DFT results

Calculations on a Cu atom occupying a Pb lattice site ($\mathrm{Cu_{Pb}}$) in PZT 50/50 (space group R3m) (at the 3a Wyckoff position with 9 O nearest neighbours, average distance 2.77 Å) with G0W0 from r²SCAN + r²SCAN relaxation energies (remark: less sure for a partly filled d or f shell; the host's gap is unsure; not converged with the cell's size; not checked against measurements) yield a (+1/0) charge transition level above the VBM of 1.06 eV.